adsorbed rhenium cluster of 6 atoms on single-layer WSe2, lowest-energy flat-lying configuration / r2SCAN+rVV10 / minimum Re-Re interatomic distance in the cluster: 2.26 angstrom / distance to the nearest surface Se atom: 2.44 angstrom / sum of the Bader charges of the cluster atoms: 0.78 e / net spin magnetisation of the cluster by Hirshfeld partitioning: 2.4 Bohr magnetons / cluster/support interaction energy with the isolated cluster kept at its adsorbed geometry (positive for attraction): 3.94 eV